Crystal, Symmetry, Method, Formation energy from the elements [eV/atom]
NiIrGe2, No. 11, r²SCAN, -0.15
V2Ir3Zn, No. 123, PET-MAD-S 1.6 (machine-learned potential), -0.49